First-principles data

crystal, space group, system, method, remark, result
NbSiSe, P4/nmm, "As substituting for Si, 1 in 8", PET-OMat-S (machine-learned potential), doubtful: it includes the strain energy of another functional's geometry, ΔE_sub 1.03 eV
Ti5Al2CN2, R-3m, "neutral Ti vacancy (next to 3 C), 40-atom cell, from the pure elements", PET-OMat-S (machine-learned potential), -, energy of formation 5.09 eV
HfO8Ti2Zr, "P422, tetragonal", -, PET-OMAD-S (machine-learned potential), doubtful: the cell and its end members may not have kept one structure, "energy of mixing ΔE_mix (reference states: HfTiO4 and ZrTiO4, both in space group P4/nbm) 0.170 meV per atom"
MnCo2Se6, C2/m, "sheet, 1 layer", rVV10, -, E_form -0.20 eV per atom
F6GaInMn, "P312, trigonal", "neutral Li interstitial (Li(i)), 27-atom cell, from the pure elements", HSE06, doubtful: it includes the strain energy of another functional's geometry, energy of formation -0.42 eV
Co4GaGe3Y2, "C222, orthorhombic", -, r2SCAN, -, length of lattice vector a 5.629 Å; length of lattice vector b 5.638 Å; c-axis lattice parameter 9.755 Å
Co4TaTi5, "P4/mmm, tetragonal", "(110)-oriented surface, 6.3 Å film", PBEsol, -, N(E) within ~0.2 eV of EF 0.909 states/eV per atom; DOS spin polarization near EF -3.35 %; largest local magnetic moment (spin contribution) 0.172 Bohr magnetons
HfMn2Nb, "Fm-3m, cubic", "(110)-oriented surface, 6.5 Å film", HSE06, -, magnetic moment per atom 0.97 μ_B/atom
Au3Zn, "R-3m, rhombohedral", "Pt on the Au site (PtAu) (next to 9 Au and 3 Zn), 3.7% Pt", vdW-DF-C09, -, N(E) within ~0.4 eV of EF 0.276 states/eV per atom
Co3IrSi2, "Pmc21, orthorhombic", "neutral Si on the Co site (SiCo) (next to 4 Co, 4 Ir and 5 Si), 24-atom cell", HSE06, -, N(E) within ~0.4 eV of EF 0.163 states/eV per atom; DOS spin polarization near EF 40.40 %; total spin moment per cell 9.002 Bohr magnetons; largest local magnetic moment (spin contribution) 1.864 Bohr magnetons
Ti3AlC, Pm-3m, "Ga substituting for Al, 1 in 8", r2SCAN, -, ΔE_sub -0.19 eV
As4Mg2SiSn, "I-4, tetragonal", "(100)-oriented surface, 6.0 Å film", r2SCAN, -, specific surface energy 0.69 J/m²
La2Mg2NSb2, "I4/mmm, tetragonal", -, vdW-DF3-opt2, -, N(E) within ~0.2 eV of EF 0.353 states/eV per atom
Cu2LaNi, "R3m, rhombohedral", "(11-20)-oriented surface, 4.1 Å film", PBEsol, -, E_vac − EF 3.82 eV
Ag2AuInLa4, "R-3m, rhombohedral", "Tl on the In site (TlIn), 1 in 4", optPBE-vdW, -, N(E) within ~0.4 eV of EF 0.996 states/eV per atom
S3TeZn4, "Cm, monoclinic", "As on the S site (AsS) (site 5 of 6), 1 in 12", r2SCAN, -, ΔE_sub 2.05 eV
ZrTi2Te6, P-31m, "sheet, 2 layers", rev-vdW-DF2, -, N(E) within ~0.2 eV of EF 0.453 states/eV per atom
lead telluride, "P63/mmc, hexagonal", "(11-20)-oriented surface, 13.5 Å film", r2SCAN, -, specific surface energy 0.30 J/m²
Co3Pd2, "P-6m2, hexagonal", "Ir on the Co site (IrCo) (site 2 of 4), 16.7% Ir", PBEsol, -, N(E) within ~0.4 eV of EF 1.194 states/eV per atom; DOS spin polarization near EF -33.34 %; total spin moment per cell 9.283 Bohr magnetons; largest local magnetic moment (spin contribution) 1.843 Bohr magnetons
CaN2Ti, "Pmmn, orthorhombic", "(100)-oriented surface, 3.6 Å film", optB88-vdW, doubtful: it includes the strain energy of another functional's geometry, specific surface energy 1.30 J/m²
double perovskite strontium aluminum niobate, -, "Pd on the Nb site (PdNb), 1 in 4", TM, doubtful: it includes the strain energy of another functional's geometry, ΔE_sub 9.91 eV
Ca2Ni, "Pnma, orthorhombic", "(010)-oriented surface, 5.9 Å film", r2SCAN, doubtful, N(E) within ~0.2 eV of EF 0.557 states/eV per atom
Rb4SSe, "P4/mmm, tetragonal", "Cl on the S site (ClS), 12.5% Cl", ωB97X, -, largest local magnetic moment (spin contribution) 0.015 Bohr magnetons
Au2ScSi, "Cmcm, orthorhombic", "(001)-oriented surface, 10.4 Å film", r2SCAN, -, specific surface energy 1.50 J/m²